DFT results

crystal & system & theory & remark & Ti–Cl distance in the transition state, breaking bond [Å] & TS Cl···Si distance (bond formation) [Å] & net QTAIM charge on the adsorbate in the transition state [e] & ZPE correction to the forward barrier [eV] \\
\hline
the reaction TiCpCl3* + Si* → TiCpCl2* + SiCl* on Si-terminated C54-TiSi2(111) precovered with 8.8 Si per nm² & 1.82 nm² cell & rev-vdW-DF2 & the saddle has no imaginary mode on a rigid slab; the surface itself rearranges; the search may have missed a lower arrangement of the layer & 2.56 & 2.33 & -0.33 & -0.01 \\